Relaxed structures from a DFT study of the reaction O-H* + Ge(OMe)4 → O-Ge(OMe)3* + MeOH (first ligand exchange) on hydroxylated α-Al2O3(0001), with 15.3 bridging OH per nm²

They can include metastable forms, forms that only their symmetry keeps from distorting, and reference structures, such as a clean host or a free molecule. Many lattices were held, and may come from another functional. Learned potentials proposed many of the starting structures, and made any amorphous part.

A slab (49 Al, 4 C, 1 Ge, 33 H and 88 O atoms), relaxed in r2SCAN+rVV10 with the first 35 atoms held:
175
Lattice="12.5758 0 0 -6.2879 10.891 0 0 0 25" pbc="T T F"
Al 0.001 0 6
Al 8.085 1.556 6
Al 3.594 3.112 6
Al -0.897 4.668 6
Al 7.187 6.224 6
Al 2.696 7.78 6
Al -1.796 9.335 6
O 11.002 0.59 6.137
O 1.299 1.069 6.137
O 3.871 1.453 6.137
O 6.511 2.146 6.137
O 9.383 2.625 6.137
O -0.621 3.009 6.137
O 2.019 3.702 6.137
O 4.892 4.181 6.137
O 7.464 4.565 6.137
O -2.472 5.258 6.137
O 0.401 5.737 6.137
O 2.972 6.121 6.137
O 5.612 6.814 6.137
O -4.091 7.293 6.137
O -1.519 7.677 6.137
O 1.121 8.369 6.137
O 3.994 8.848 6.137
O 6.565 9.233 6.137
O -3.37 9.925 6.137
O -0.498 10.404 6.137
O 2.074 10.788 6.137
Al 5.39 1.038 7.002
Al 0.899 2.594 7.002
Al 8.984 4.149 7.002
Al 4.492 5.705 7.002
Al 0.001 7.261 7.002
Al -4.49 8.817 7.002
Al 3.594 10.373 7.002
Al 2.697 0.52 7.28
Al 10.779 2.076 7.28
Al 6.289 3.629 7.278
Al 1.796 5.184 7.278
Al -2.693 6.742 7.277
Al 5.391 8.3 7.277
Al 0.898 9.855 7.278
O 4.278 0.066 8.278
O 6.79 0.557 8.274
O 9.599 0.93 8.278
O -0.216 1.623 8.278
O 2.294 2.12 8.283
O 5.107 2.489 8.276
O 7.868 3.179 8.279
O 10.379 3.671 8.275
O 0.617 4.042 8.28
O 3.374 4.732 8.278
O 5.885 5.229 8.277
O 8.697 5.601 8.274
O -1.115 6.29 8.275
O 1.399 6.778 8.274
O 4.204 7.153 8.278
O 6.97 7.848 8.278
O -3.091 8.34 8.276
O -0.281 8.709 8.274
O 2.486 9.399 8.28
O 4.992 9.891 8.283
O -4.771 10.27 8.274
Al 0.008 0.009 9.149
Al -0.899 4.665 9.149
Al 7.187 6.223 9.144
Al 2.691 7.773 9.137
Al 8.085 1.553 9.153
Al 3.596 3.109 9.156
Al -1.787 9.336 9.151
Al 5.386 1.038 9.611
Al 0.897 2.602 9.619
Al 8.973 4.15 9.607
Al 4.48 5.697 9.597
Al -0.004 7.254 9.605
Al -4.475 8.822 9.598
Al 3.592 10.37 9.61
O 0.201 5.622 10.45
O 1.313 8.263 10.439
O 6.583 9.472 10.445
O 8.366 0.116 10.463
O 11.186 0.47 10.47
O 1.109 0.968 10.467
O 3.86 1.675 10.452
O 6.696 2.032 10.458
O 9.193 2.519 10.46
O -0.632 3.228 10.459
O 2.203 3.604 10.498
O 4.684 4.078 10.457
O 7.449 4.796 10.455
O -2.297 5.147 10.458
O 2.968 6.32 10.479
O 5.782 6.719 10.46
O 8.298 7.188 10.456
O -1.517 7.903 10.457
O 3.818 8.718 10.479
O -3.18 9.814 10.464
O -0.676 10.297 10.461
Al 5.443 8.337 11.329
Al 2.699 0.514 11.398
Al 10.77 2.073 11.387
Al 6.27 3.629 11.391
Al 1.762 5.168 11.429
Al -2.689 6.747 11.382
Al 0.911 9.85 11.387
Al 12.552 0.029 11.727
Al 8.055 1.588 11.723
Al 3.577 3.12 11.729
Al -0.939 4.685 11.713
Al 7.189 6.238 11.711
Al 2.647 7.77 11.683
Al -1.807 9.36 11.718
H 4.569 6.286 12.397
O 5.12 2.647 12.541
O 5.979 5.17 12.526
O 1.535 6.664 12.539
O 6.959 0.426 12.606
O 9.597 1.103 12.569
O -0.434 1.542 12.628
O 2.44 1.978 12.592
H 0.318 2.164 12.639
O 7.642 3.114 12.611
O 10.514 3.553 12.604
O 0.575 4.228 12.59
O 8.714 5.767 12.557
O -1.327 6.217 12.613
H -0.57 6.829 12.615
O 4.234 7.207 12.603
O 6.765 7.768 12.594
O -2.941 8.227 12.597
H 7.517 8.388 12.642
O -0.264 8.876 12.563
O 2.306 9.274 12.621
O 5.129 9.741 12.578
H 3.056 9.895 12.643
O -4.779 10.425 12.57
O -2.217 10.871 12.622
H 4.798 0.627 12.668
H 8.387 3.739 12.652
O 3.18 4.594 12.755
H 7.349 0.168 13.446
H 5.23 3.01 13.44
H -1.647 3.284 13.429
H -2.555 7.937 13.428
H 5.488 9.423 13.412
H 9.753 1.393 13.469
H 2.778 1.796 13.477
H 0.685 4.576 13.492
H 5.997 4.894 13.46
H 8.877 5.981 13.475
H 1.567 6.436 13.49
H -0.109 9.152 13.467
H -4.598 10.701 13.47
H 4.088 7.08 13.64
Ge 3.292 4.654 14.528
H 0.882 2.681 14.721
O 5.066 4.109 14.782
O 1.584 5.381 14.82
O 3.889 6.425 14.92
H 5.968 6.63 15.08
O 2.835 3.099 15.355
C 1.504 2.695 15.622
H 5.221 2.25 15.715
C 5.057 6.714 15.684
C 5.513 3.296 15.856
H 6.606 3.363 15.884
H 1.555 1.675 16.022
H 4.965 7.745 16.044
C 1.284 5.966 16.072
H 1.673 6.989 16.133
H 0.196 5.986 16.194
H 1.016 3.326 16.373
H 5.146 6.051 16.548
H 5.11 3.626 16.82
H 1.711 5.393 16.907

A slab (49 Al, 4 C, 1 Ge, 33 H and 88 O atoms), relaxed in r2SCAN+rVV10 with the first 35 atoms held:
175
Lattice="12.5758 0 0 -6.2879 10.891 0 0 0 25" pbc="T T F"
Al 0.001 0 6
Al 8.085 1.556 6
Al 3.594 3.112 6
Al -0.897 4.668 6
Al 7.187 6.224 6
Al 2.696 7.78 6
Al -1.796 9.335 6
O 11.002 0.59 6.137
O 1.299 1.069 6.137
O 3.871 1.453 6.137
O 6.511 2.146 6.137
O 9.383 2.625 6.137
O -0.621 3.009 6.137
O 2.019 3.702 6.137
O 4.892 4.181 6.137
O 7.464 4.565 6.137
O -2.472 5.258 6.137
O 0.401 5.737 6.137
O 2.972 6.121 6.137
O 5.612 6.814 6.137
O -4.091 7.293 6.137
O -1.519 7.677 6.137
O 1.121 8.369 6.137
O 3.994 8.848 6.137
O 6.565 9.233 6.137
O -3.37 9.925 6.137
O -0.498 10.404 6.137
O 2.074 10.788 6.137
Al 5.39 1.038 7.002
Al 0.899 2.594 7.002
Al 8.984 4.149 7.002
Al 4.492 5.705 7.002
Al 0.001 7.261 7.002
Al -4.49 8.817 7.002
Al 3.594 10.373 7.002
Al 2.696 0.518 7.28
Al 10.78 2.074 7.28
Al 6.29 3.63 7.277
Al 1.797 5.187 7.279
Al -2.695 6.743 7.277
Al 5.389 8.3 7.28
Al 0.9 9.855 7.278
O 4.277 0.068 8.279
O 6.788 0.56 8.277
O 9.598 0.933 8.275
O -0.213 1.626 8.279
O 2.296 2.12 8.285
O 5.109 2.488 8.276
O 7.869 3.178 8.279
O 10.382 3.67 8.277
O 0.619 4.043 8.283
O 3.375 4.73 8.281
O 5.885 5.223 8.277
O 8.698 5.599 8.274
O -1.114 6.29 8.276
O 1.4 6.779 8.277
O 4.203 7.15 8.277
O 6.972 7.847 8.274
O -3.092 8.339 8.273
O -0.282 8.711 8.274
O 2.48 9.403 8.275
O 4.992 9.894 8.275
O -4.773 10.269 8.277
Al 3.601 3.111 9.142
Al -0.898 4.667 9.145
Al 7.184 6.225 9.144
Al 2.695 7.781 9.15
Al -1.793 9.334 9.147
Al 0.001 0.001 9.154
Al 8.088 1.553 9.152
Al 5.395 1.036 9.607
Al 0.897 2.594 9.614
Al 8.975 4.149 9.605
Al 4.488 5.705 9.609
Al 0.002 7.263 9.603
Al -4.494 8.82 9.604
Al 3.594 10.37 9.609
O 5.798 6.712 10.448
O 8.308 7.186 10.448
O 1.315 8.255 10.447
O 8.362 0.123 10.457
O 11.189 0.485 10.453
O 1.111 0.964 10.466
O 3.866 1.673 10.453
O 6.694 2.037 10.466
O 9.194 2.521 10.463
O -0.619 3.233 10.471
O 2.195 3.602 10.507
O 4.688 4.067 10.468
O 7.458 4.792 10.456
O -2.292 5.145 10.457
O 0.203 5.627 10.457
O 2.969 6.314 10.479
O -1.515 7.9 10.457
O 3.807 8.73 10.453
O 6.565 9.462 10.454
O -3.181 9.809 10.46
O -0.678 10.297 10.461
Al 2.692 0.501 11.385
Al 10.775 2.067 11.383
Al 6.289 3.643 11.392
Al 1.762 5.194 11.398
Al -2.691 6.745 11.377
Al 5.4 8.309 11.396
Al 0.916 9.843 11.378
Al 12.547 0.009 11.729
Al 8.059 1.582 11.723
Al 3.585 3.097 11.696
Al -0.943 4.681 11.705
Al 7.189 6.252 11.703
Al 2.699 7.782 11.716
Al -1.807 9.353 11.713
O 6.006 5.159 12.527
O 6.951 0.432 12.613
H 4.822 0.595 12.647
O 9.603 1.103 12.559
O -0.423 1.542 12.625
O 2.449 1.977 12.585
H 0.337 2.148 12.62
O 5.12 2.655 12.565
O 7.64 3.101 12.626
O 10.522 3.551 12.603
O 0.58 4.266 12.644
O 8.718 5.764 12.552
O -1.318 6.214 12.614
H 4.498 6.4 12.56
O 1.546 6.671 12.556
H -0.57 6.839 12.605
O 4.239 7.339 12.611
O 6.786 7.769 12.591
O -2.934 8.222 12.6
H 7.519 8.408 12.627
O -0.267 8.875 12.562
O 2.288 9.305 12.608
O 5.111 9.78 12.556
H 3.051 9.911 12.631
O -4.768 10.423 12.556
O -2.217 10.868 12.62
H 8.38 3.731 12.675
O 3.187 4.588 12.713
H 7.376 0.136 13.423
H 2.806 1.719 13.442
H -1.646 3.261 13.424
H -2.534 7.93 13.424
H 9.791 1.303 13.476
H 5.402 2.815 13.467
H 0.551 4.772 13.464
H 6.027 4.988 13.475
H 8.865 6.017 13.464
H 1.726 6.554 13.501
H -0.108 9.164 13.462
H 5.22 9.529 13.487
H -4.595 10.625 13.476
H 4.587 7.899 14.22
Ge 3.215 4.473 14.43
H 0.88 2.303 14.684
O 4.882 4.708 14.989
O 2.099 5.719 15.033
H 6.689 7.627 14.997
O 4.779 8.455 15.015
O 2.787 2.959 15.245
C 1.422 2.668 15.562
C 5.899 7.92 15.699
H 0.905 3.55 15.959
H 1.432 1.892 16.331
H 5.1 3.13 16.35
C 5.307 4.199 16.256
H 6.384 4.369 16.318
C 2.332 6.311 16.316
H 3.195 6.983 16.276
H 5.624 7.045 16.305
H 6.283 8.693 16.371
H 1.443 6.89 16.57
H 4.821 4.728 17.083
H 2.481 5.544 17.085

A slab (49 Al, 4 C, 1 Ge, 33 H and 88 O atoms), relaxed in r2SCAN+rVV10 with the first 35 atoms held:
175
Lattice="12.5758 0 0 -6.2879 10.891 0 0 0 25" pbc="T T F"
Al 0.001 0 6
Al 8.085 1.556 6
Al 3.594 3.112 6
Al -0.897 4.668 6
Al 7.187 6.224 6
Al 2.696 7.78 6
Al -1.796 9.335 6
O 11.002 0.59 6.137
O 1.299 1.069 6.137
O 3.871 1.453 6.137
O 6.511 2.146 6.137
O 9.383 2.625 6.137
O -0.621 3.009 6.137
O 2.019 3.702 6.137
O 4.892 4.181 6.137
O 7.464 4.565 6.137
O -2.472 5.258 6.137
O 0.401 5.737 6.137
O 2.972 6.121 6.137
O 5.612 6.814 6.137
O -4.091 7.293 6.137
O -1.519 7.677 6.137
O 1.121 8.369 6.137
O 3.994 8.848 6.137
O 6.565 9.233 6.137
O -3.37 9.925 6.137
O -0.498 10.404 6.137
O 2.074 10.789 6.137
Al 5.391 1.038 7.002
Al 0.899 2.594 7.002
Al 8.984 4.149 7.002
Al 4.492 5.705 7.002
Al 0.001 7.261 7.002
Al -4.491 8.817 7.002
Al 3.594 10.373 7.002
Al 2.696 0.518 7.278
Al 10.78 2.075 7.279
Al 6.289 3.63 7.277
Al 1.797 5.187 7.278
Al -2.693 6.742 7.278
Al 5.389 8.3 7.279
Al 0.9 9.854 7.278
O 4.278 0.063 8.278
O 6.788 0.56 8.277
O 9.599 0.935 8.277
O -0.215 1.622 8.279
O 2.296 2.113 8.273
O 5.107 2.488 8.275
O 7.867 3.181 8.281
O 10.379 3.672 8.277
O 0.615 4.042 8.276
O 3.378 4.733 8.275
O 5.888 5.226 8.279
O 8.697 5.599 8.279
O -1.114 6.289 8.278
O 1.401 6.781 8.277
O 4.208 7.154 8.278
O 6.971 7.847 8.278
O -3.092 8.337 8.276
O -0.28 8.709 8.276
O 2.479 9.404 8.277
O 4.992 9.896 8.277
O -4.772 10.267 8.278
Al 3.593 3.109 9.138
Al -0.897 4.666 9.15
Al 7.184 6.226 9.146
Al -1.791 9.33 9.148
Al 0.002 -0.001 9.153
Al 8.087 1.556 9.151
Al 2.697 7.782 9.158
Al 5.391 1.032 9.605
Al 0.892 2.591 9.605
Al 8.977 4.154 9.608
Al 4.489 5.707 9.604
Al 0.007 7.258 9.607
Al -4.491 8.819 9.604
Al 3.591 10.377 9.609
O 3.866 1.664 10.448
O 8.361 0.129 10.46
O 11.187 0.484 10.465
O 1.113 0.962 10.463
O 6.69 2.036 10.464
O 9.189 2.527 10.465
O -0.626 3.231 10.458
O 2.203 3.586 10.455
O 4.694 4.072 10.464
O 7.452 4.796 10.469
O -2.289 5.144 10.468
O 0.211 5.625 10.456
O 2.978 6.326 10.468
O 5.796 6.712 10.464
O 8.306 7.187 10.457
O -1.513 7.896 10.46
O 1.316 8.249 10.461
O 3.804 8.744 10.456
O 6.569 9.464 10.457
O -3.179 9.804 10.464
O -0.677 10.293 10.462
Al 2.698 0.497 11.384
Al 10.774 2.076 11.383
Al 6.275 3.632 11.38
Al 1.793 5.177 11.383
Al -2.686 6.738 11.38
Al 5.39 8.33 11.385
Al 0.917 9.844 11.38
Al -0.016 0.031 11.727
Al 8.052 1.589 11.721
Al 3.553 3.087 11.692
Al -0.912 4.683 11.72
Al 7.18 6.262 11.703
Al 2.701 7.775 11.736
Al -1.805 9.348 11.715
O 5.105 2.669 12.55
O 6.943 0.44 12.609
H 4.83 0.587 12.646
O 9.593 1.122 12.57
O -0.417 1.556 12.629
O 2.44 1.964 12.581
H 0.328 2.185 12.623
O 7.632 3.122 12.619
O -2.041 3.559 12.611
O 0.625 4.207 12.561
O 5.966 5.178 12.579
O 8.7 5.764 12.566
O -1.311 6.21 12.627
O 1.562 6.648 12.579
H -0.554 6.825 12.621
O 4.248 7.436 12.621
O 6.782 7.778 12.612
O -2.929 8.214 12.606
H 7.527 8.403 12.64
O -0.265 8.872 12.565
O 2.28 9.313 12.613
O 5.125 9.809 12.577
H 3.048 9.911 12.644
O -4.766 10.419 12.564
O -2.212 10.863 12.625
H 8.381 3.744 12.652
O 3.149 4.575 12.665
H 3.994 5.046 12.698
H 4.661 6.577 12.765
H 7.363 0.149 13.424
H 2.866 1.775 13.424
H -1.62 3.259 13.422
H -2.514 7.92 13.421
H 5.383 9.436 13.424
H 9.754 1.397 13.473
H 5.252 2.824 13.484
H 0.833 4.489 13.46
H 6.202 4.906 13.472
H 8.854 6.044 13.469
H 1.816 6.362 13.465
H -0.096 9.157 13.464
H -4.593 10.709 13.461
O 1.64 5.249 15.028
H 5.724 6.87 15.017
H 1.259 2.037 15.062
O 4.632 5.148 15.178
O 3.219 2.732 15.295
H -0.158 6.154 15.282
H 4.005 7.155 15.271
Ge 3.093 4.451 15.647
C 4.846 6.519 15.564
H 2.455 0.891 15.725
C 2.115 1.93 15.738
C 0.669 5.826 15.917
H 1.088 6.68 16.455
H 0.31 5.092 16.643
H 5.017 6.594 16.644
H 1.81 2.186 16.759
O 2.873 4.637 17.399
H 4.867 4.446 18.015
H 3.91 2.95 18.081
C 3.871 4.037 18.221
H 3.611 4.25 19.26

A slab (49 Al, 4 C, 1 Ge, 33 H and 88 O atoms), relaxed in r2SCAN+rVV10 with the first 35 atoms held:
175
Lattice="12.5758 0 0 -6.2879 10.891 0 0 0 25" pbc="T T F"
Al 0.001 0 6
Al 8.085 1.556 6
Al 3.594 3.112 6
Al -0.897 4.668 6
Al 7.187 6.224 6
Al 2.696 7.78 6
Al -1.796 9.335 6
O 11.002 0.59 6.137
O 1.299 1.069 6.137
O 3.871 1.453 6.137
O 6.511 2.146 6.137
O 9.383 2.625 6.137
O -0.621 3.009 6.137
O 2.019 3.702 6.137
O 4.892 4.181 6.137
O 7.464 4.565 6.137
O -2.472 5.258 6.137
O 0.401 5.737 6.137
O 2.972 6.121 6.137
O 5.612 6.814 6.137
O -4.091 7.293 6.137
O -1.519 7.677 6.137
O 1.121 8.369 6.137
O 3.994 8.848 6.137
O 6.565 9.233 6.137
O -3.37 9.925 6.137
O -0.498 10.404 6.137
O 2.074 10.789 6.137
Al 5.391 1.038 7.002
Al 0.899 2.594 7.002
Al 8.984 4.149 7.002
Al 4.492 5.705 7.002
Al 0.001 7.261 7.002
Al -4.491 8.817 7.002
Al 3.594 10.373 7.002
Al 2.696 0.518 7.278
Al 10.78 2.075 7.279
Al 6.289 3.63 7.277
Al 1.797 5.187 7.278
Al -2.693 6.742 7.279
Al 5.389 8.3 7.279
Al 0.9 9.854 7.279
O 4.278 0.063 8.278
O 6.788 0.56 8.277
O 9.598 0.934 8.277
O -0.215 1.622 8.278
O 2.296 2.113 8.272
O 5.107 2.487 8.276
O 7.867 3.181 8.282
O 10.378 3.672 8.277
O 0.615 4.043 8.275
O 3.379 4.734 8.273
O 5.889 5.226 8.278
O 8.698 5.599 8.28
O -1.114 6.289 8.278
O 1.401 6.781 8.278
O 4.208 7.154 8.279
O 6.971 7.847 8.278
O -3.092 8.337 8.277
O -0.28 8.71 8.277
O 2.479 9.403 8.278
O 4.992 9.895 8.276
O -4.772 10.266 8.277
Al 3.592 3.11 9.136
Al -0.897 4.665 9.15
Al 7.185 6.226 9.145
Al -1.791 9.33 9.149
Al 0.002 0 9.152
Al 8.087 1.556 9.152
Al 2.697 7.782 9.158
Al 5.39 1.033 9.605
Al 0.894 2.591 9.605
Al 8.977 4.154 9.609
Al 4.49 5.706 9.603
Al 0.006 7.258 9.607
Al -4.491 8.82 9.605
Al 3.591 10.376 9.608
O 3.861 1.662 10.446
O 2.207 3.592 10.448
O 8.363 0.128 10.461
O 11.186 0.483 10.463
O 1.112 0.96 10.46
O 6.691 2.035 10.465
O 9.19 2.526 10.465
O -0.626 3.231 10.456
O 4.695 4.073 10.463
O 7.452 4.795 10.47
O -2.289 5.144 10.469
O 0.211 5.626 10.456
O 2.979 6.324 10.471
O 5.797 6.713 10.462
O 8.306 7.188 10.457
O -1.513 7.898 10.461
O 1.315 8.247 10.465
O 3.803 8.742 10.455
O 6.568 9.463 10.457
O -3.18 9.805 10.468
O -0.677 10.295 10.464
Al 2.694 0.497 11.394
Al 10.777 2.076 11.382
Al 6.277 3.63 11.385
Al 1.793 5.175 11.38
Al -2.686 6.739 11.381
Al 5.39 8.328 11.384
Al 0.918 9.844 11.378
Al -0.018 0.03 11.724
Al 8.054 1.589 11.722
Al 3.554 3.081 11.686
Al -0.91 4.684 11.72
Al 7.179 6.261 11.702
Al 2.701 7.774 11.737
Al -1.804 9.351 11.716
O 5.108 2.658 12.536
O 6.953 0.436 12.618
H 4.817 0.603 12.645
O 9.596 1.121 12.57
O -0.419 1.554 12.623
O 2.415 1.977 12.559
H 0.333 2.175 12.621
O 7.636 3.122 12.62
O -2.036 3.559 12.613
O 0.631 4.208 12.551
O 5.964 5.176 12.576
O 8.7 5.765 12.566
O -1.311 6.209 12.629
O 1.567 6.643 12.584
H -0.554 6.824 12.627
O 4.248 7.437 12.618
O 6.78 7.777 12.613
O -2.927 8.215 12.609
H 7.526 8.403 12.642
O -0.264 8.875 12.568
O 2.283 9.312 12.615
O 5.122 9.808 12.575
H 3.056 9.905 12.64
O -4.769 10.419 12.567
O -2.214 10.866 12.631
H 8.384 3.745 12.652
O 3.17 4.573 12.678
H 4.017 5.043 12.66
H 4.66 6.583 12.788
H 7.408 0.127 13.407
H -1.609 3.256 13.42
H -2.506 7.915 13.42
H 5.382 9.439 13.422
H 9.762 1.403 13.47
H 2.734 1.883 13.464
H 5.193 2.824 13.476
H 0.853 4.448 13.459
H 6.187 4.937 13.482
H 8.851 6.046 13.47
H 1.825 6.351 13.466
H -0.105 9.182 13.462
H -4.599 10.713 13.463
O 3.552 2.795 15.029
O 1.678 5.121 15.015
H 5.543 7.22 15.097
O 4.652 5.387 15.153
H 3.786 7.301 15.231
H -0.13 5.968 15.361
H 3.889 0.841 15.455
Ge 3.221 4.449 15.551
C 4.674 6.762 15.575
C 3.734 1.769 16.012
C 0.708 5.601 15.96
H 4.614 1.959 16.635
H 0.369 4.801 16.622
H 1.115 6.414 16.566
H 2.856 1.669 16.659
H 4.762 6.832 16.666
O 3.015 4.465 17.314
H 5.098 4.496 17.605
C 4.158 4.376 18.156
H 4.172 3.406 18.666
H 4.099 5.166 18.911

A slab (49 Al, 4 C, 1 Ge, 33 H and 88 O atoms), relaxed in r2SCAN+rVV10 with the first 35 atoms held:
175
Lattice="12.5758 0 0 -6.2879 10.891 0 0 0 25" pbc="T T F"
Al 0.001 0 6
Al 8.085 1.556 6
Al 3.594 3.112 6
Al -0.897 4.668 6
Al 7.187 6.224 6
Al 2.696 7.78 6
Al -1.796 9.335 6
O 11.002 0.59 6.137
O 1.299 1.069 6.137
O 3.871 1.453 6.137
O 6.511 2.146 6.137
O 9.383 2.625 6.137
O -0.621 3.009 6.137
O 2.019 3.702 6.137
O 4.892 4.181 6.137
O 7.464 4.565 6.137
O -2.472 5.258 6.137
O 0.401 5.737 6.137
O 2.972 6.121 6.137
O 5.612 6.814 6.137
O -4.091 7.293 6.137
O -1.519 7.677 6.137
O 1.121 8.369 6.137
O 3.994 8.848 6.137
O 6.565 9.233 6.137
O -3.37 9.925 6.137
O -0.498 10.404 6.137
O 2.074 10.789 6.137
Al 5.391 1.038 7.002
Al 0.899 2.594 7.002
Al 8.984 4.149 7.002
Al 4.492 5.705 7.002
Al 0.001 7.261 7.002
Al -4.491 8.817 7.002
Al 3.594 10.373 7.002
Al 2.695 0.519 7.278
Al 10.78 2.075 7.279
Al 6.289 3.631 7.278
Al 1.797 5.187 7.277
Al -2.694 6.742 7.279
Al 5.39 8.298 7.28
Al 0.9 9.854 7.279
O 4.276 0.066 8.279
O 6.788 0.559 8.278
O 9.6 0.932 8.278
O -0.216 1.621 8.279
O 2.296 2.114 8.274
O 5.108 2.487 8.276
O 7.869 3.178 8.279
O 10.38 3.671 8.277
O 0.616 4.043 8.276
O 3.378 4.733 8.273
O 5.89 5.227 8.275
O 8.701 5.6 8.278
O -1.116 6.291 8.279
O 1.395 6.784 8.274
O 4.21 7.156 8.276
O 6.972 7.847 8.28
O -3.093 8.338 8.278
O -0.284 8.712 8.277
O 2.479 9.402 8.279
O 4.991 9.893 8.278
O -4.774 10.267 8.279
Al 3.595 3.112 9.143
Al 7.187 6.222 9.149
Al -1.795 9.334 9.149
Al 8.088 1.554 9.15
Al -0.897 4.667 9.151
Al 2.695 7.777 9.152
Al -6.287 10.889 9.152
Al 5.389 1.039 9.605
Al 0.896 2.594 9.605
Al 8.982 4.151 9.607
Al 4.489 5.71 9.604
Al -0.002 7.262 9.604
Al -4.495 8.817 9.608
Al 3.591 10.369 9.609
O 2.96 6.34 10.442
O 8.361 0.124 10.461
O 11.187 0.477 10.465
O 1.111 0.964 10.462
O 3.869 1.676 10.453
O 6.694 2.034 10.468
O 9.196 2.521 10.463
O -0.623 3.231 10.457
O 2.208 3.589 10.456
O 4.706 4.079 10.456
O 7.464 4.789 10.461
O -2.287 5.143 10.47
O 0.206 5.629 10.453
O 5.803 6.701 10.463
O 8.302 7.188 10.465
O -1.518 7.903 10.463
O 1.302 8.26 10.462
O 3.803 8.738 10.464
O 6.565 9.455 10.467
O -3.186 9.813 10.467
O -0.686 10.301 10.463
Al 2.694 0.521 11.376
Al 10.781 2.073 11.38
Al 6.285 3.628 11.385
Al 1.792 5.186 11.37
Al -2.688 6.74 11.38
Al 5.385 8.296 11.396
Al 0.902 9.852 11.381
Al 12.555 0.017 11.722
Al 8.062 1.579 11.718
Al 3.573 3.132 11.704
Al -0.909 4.684 11.723
Al 7.17 6.243 11.712
Al 2.668 7.792 11.723
Al -1.819 9.359 11.716
O 0.636 4.208 12.549
O 4.215 7.33 12.526
O 6.943 0.443 12.611
H 4.826 0.611 12.635
O 9.604 1.106 12.566
O -0.419 1.542 12.626
O 2.452 2.002 12.602
H 0.332 2.164 12.634
O 5.108 2.667 12.563
O 7.667 3.104 12.625
O -2.032 3.553 12.615
H 8.427 3.713 12.634
O 3.187 4.666 12.614
O 6.05 5.111 12.612
H 3.943 5.28 12.575
O 8.711 5.768 12.566
O -1.31 6.212 12.629
O 1.532 6.664 12.573
H -0.546 6.819 12.626
O 6.768 7.761 12.634
O -2.934 8.22 12.614
O -0.282 8.89 12.575
O 2.265 9.319 12.625
O 5.134 9.783 12.597
H 3.033 9.917 12.646
O -4.764 10.437 12.566
O -2.216 10.884 12.628
H 7.517 8.383 12.65
H 7.371 0.149 13.421
H 2.898 1.7 13.399
H -1.604 3.248 13.42
H 6.486 4.762 13.395
H 1.82 6.342 13.434
H -2.497 7.918 13.416
H 5.463 9.471 13.443
H 9.765 1.389 13.466
H 5.152 2.975 13.474
H 0.874 4.431 13.456
H 8.877 6.051 13.466
H 4.362 7.23 13.47
H -0.129 9.211 13.464
H -4.607 10.728 13.465
H 6.276 6.793 14.864
O 1.673 5.171 15.04
O 4.029 3.356 15.203
H -0.162 6.021 15.236
O 4.335 6.231 15.163
H 4.063 1.326 15.356
H 2.445 2.039 15.58
Ge 3.309 4.889 15.649
H 6.105 5.178 15.599
C 5.709 6.2 15.586
C 3.513 2.161 15.799
C 0.758 5.952 15.823
H 1.145 6.964 15.99
H 5.809 6.627 16.59
H 0.553 5.473 16.785
H 3.659 2.162 16.883
O 3.232 4.83 17.419
H 3.595 6.894 17.596
C 3.221 6.039 18.172
H 2.205 6.269 18.512
H 3.861 5.903 19.047
